DFT results

- reaction Ru(cymene)(chd)* → Ru(chd)* + cymene* on Ru(0001), chd: 1,3-cyclohexadiene, cymene: p-cymene: harmonic transition-state theory on RPBE//rev-vdW-DF2 (remark: the path may rise further; only an estimate, as no saddle converged) log₁₀(k_−1/s⁻¹), reverse step, per site with θ = 1 for each reacting adsorbate, T = 300 °C -16.0, log10 of the reactive uptake coefficient per gas-surface collision at T = 300 °C -23.1